Calculated properties

AlN, B_Al–O_N pair, charge 0, spin 1/2, about Cs symmetry, nucleus: Al with 4 N at 1.88 to 1.94 Å, 3.25 Å from the atom with the most spin by PBEsol on HSE06 geometries (remark: the isotropic part lacks core polarization) -> isotropic hyperfine parameter a for ²⁷Al 85.1 MHz, axial part b of the aluminum-27 hyperfine interaction (A∥ = A_iso + 2b) 3.09 MHz
α-Al2O3 (space group R-3c), La on Al's site next to a vacancy of O, charge -1, spin 1/2, about C1 symmetry, nucleus: Al with 5 O at 1.82 to 2.06 Å, 2.76 Å from the atom with the most spin by DD-PBE0 on HSE06 geometries (remark: the isotropic part lacks core polarization) -> isotropic hyperfine parameter a for ²⁷Al 643 MHz, axial part b of the aluminum-27 hyperfine interaction (A∥ = A_iso + 2b) 28.5 MHz